Calculated properties

## TiS3 (P21/m), holes
HSE06 with spin–orbit coupling results
thermopower S with 1e+18 carriers/cm³ at 300 K: 526 uV/K
thermopower S with 1e+19 carriers/cm³ at 300 K: 328 uV/K
thermopower S with 1e+20 carriers/cm³ at 300 K: 137 uV/K
thermopower S with 1e+21 carriers/cm³ at 300 K: 53 uV/K

## yttrium oxyorthogermanate (C2/c), CB electrons
r2SCAN with spin–orbit coupling results
thermopower S with 1e+18 carriers/cm³ at 300 K: -399 uV/K
thermopower S with 1e+19 carriers/cm³ at 300 K: -208 uV/K
thermopower S with 1e+20 carriers/cm³ at 300 K: -65 uV/K

## MgCdGe2As4 (I-4), CB electrons
HSE06 with spin–orbit coupling results
thermopower S with 1e+18 carriers/cm³ at 300 K: -181 uV/K
thermopower S with 1e+19 carriers/cm³ at 300 K: -57 uV/K
thermopower S with 1e+20 carriers/cm³ at 300 K: -55 uV/K

## Y2SiO4(CO3) (P-1), CB electrons
HSE06 with spin–orbit coupling results
thermopower S with 1e+18 carriers/cm³ at 300 K: -745 uV/K
thermopower S with 1e+19 carriers/cm³ at 300 K: -546 uV/K
thermopower S with 1e+20 carriers/cm³ at 300 K: -348 uV/K
thermopower S with 1e+21 carriers/cm³ at 300 K: -150 uV/K

## Pb3ZrTi2O9 (Cm), p-type carriers
r2SCAN with spin–orbit coupling results
thermopower S with 1e+18 carriers/cm³ at 300 K: 502 uV/K
thermopower S with 1e+19 carriers/cm³ at 300 K: 306 uV/K
thermopower S with 1e+20 carriers/cm³ at 300 K: 128 uV/K
thermopower S with 1e+21 carriers/cm³ at 300 K: 28 uV/K

## RbNdTe2 (R-3m), p-type carriers
HSE06 results
thermopower S with 1e+18 carriers/cm³ at 300 K: 501 uV/K
thermopower S with 1e+19 carriers/cm³ at 300 K: 306 uV/K
thermopower S with 1e+20 carriers/cm³ at 300 K: 134 uV/K
thermopower S with 1e+21 carriers/cm³ at 300 K: 24 uV/K

## Sr2SnSe3 (Immm), CB electrons
HSE06 with spin–orbit coupling results
thermopower S with 1e+18 carriers/cm³ at 300 K: -496 uV/K
thermopower S with 1e+19 carriers/cm³ at 300 K: -301 uV/K
thermopower S with 1e+20 carriers/cm³ at 300 K: -123 uV/K
thermopower S with 1e+21 carriers/cm³ at 300 K: -34 uV/K

## HfO2 (P42/nmc), electrons
HSE06 with spin–orbit coupling results
thermopower S with 1e+18 carriers/cm³ at 300 K: -505 uV/K
thermopower S with 1e+19 carriers/cm³ at 300 K: -312 uV/K
thermopower S with 1e+20 carriers/cm³ at 300 K: -148 uV/K
thermopower S with 1e+21 carriers/cm³ at 300 K: -45 uV/K

## BaAg2GeSe3S (P1), holes
r2SCAN with spin–orbit coupling results
remark: The undoped crystal's own electrons and holes change the coefficient by 10 μV/K or more up to 10¹⁹ per cm³ at 900 K, and the second set's often at heavier doping and lower temperature too. Those values hang on the gap, and on giving electrons and holes the same relaxation time. r2SCAN usually makes a gap too narrow. HSE06 gives these bands a gap of 1.13 eV
thermopower S with 1e+18 carriers/cm³ at 300 K: 381 uV/K
thermopower S with 1e+19 carriers/cm³ at 300 K: 193 uV/K
thermopower S with 1e+20 carriers/cm³ at 300 K: 60 uV/K

## lithium pyroarsenate (P-1), CB electrons
r2SCAN with spin–orbit coupling results
thermopower S with 1e+18 carriers/cm³ at 300 K: -431 uV/K
thermopower S with 1e+19 carriers/cm³ at 300 K: -238 uV/K
thermopower S with 1e+20 carriers/cm³ at 300 K: -83 uV/K

## PdTeI2 (P-1), p-type carriers
HSE06 with spin–orbit coupling results
thermopower S with 1e+18 carriers/cm³ at 300 K: 476 uV/K
thermopower S with 1e+19 carriers/cm³ at 300 K: 280 uV/K
thermopower S with 1e+20 carriers/cm³ at 300 K: 123 uV/K
thermopower S with 1e+21 carriers/cm³ at 300 K: 56 uV/K

## beta-beryllium hydroxide, CB electrons
HSE06 with spin–orbit coupling results
thermopower S with 1e+18 carriers/cm³ at 300 K: -413 uV/K
thermopower S with 1e+19 carriers/cm³ at 300 K: -221 uV/K
thermopower S with 1e+20 carriers/cm³ at 300 K: -73 uV/K

## LBO (lithium triborate), p-type carriers
r2SCAN with spin–orbit coupling results
remark: The holes are so heavy that they may hop rather than move in bands, which the calculation assumes
thermopower S with 1e+18 carriers/cm³ at 300 K: 701 uV/K
thermopower S with 1e+19 carriers/cm³ at 300 K: 503 uV/K
thermopower S with 1e+20 carriers/cm³ at 300 K: 306 uV/K
thermopower S with 1e+21 carriers/cm³ at 300 K: 122 uV/K

## AgSnF5 (C2/c), CB electrons
r2SCAN with spin–orbit coupling results
thermopower S with 1e+18 carriers/cm³ at 300 K: -412 uV/K
thermopower S with 1e+19 carriers/cm³ at 300 K: -220 uV/K
thermopower S with 1e+20 carriers/cm³ at 300 K: -72 uV/K

## titanium pyroarsenate (C2/c), p-type carriers
HSE06 with spin–orbit coupling results
thermopower S with 1e+18 carriers/cm³ at 300 K: 679 uV/K
thermopower S with 1e+19 carriers/cm³ at 300 K: 481 uV/K
thermopower S with 1e+20 carriers/cm³ at 300 K: 285 uV/K
thermopower S with 1e+21 carriers/cm³ at 300 K: 112 uV/K

## yttrium scandate (P6_3cm), p-type carriers
r2SCAN with spin–orbit coupling results
thermopower S with 1e+18 carriers/cm³ at 300 K: 630 uV/K
thermopower S with 1e+19 carriers/cm³ at 300 K: 434 uV/K
thermopower S with 1e+20 carriers/cm³ at 300 K: 256 uV/K
thermopower S with 1e+21 carriers/cm³ at 300 K: 132 uV/K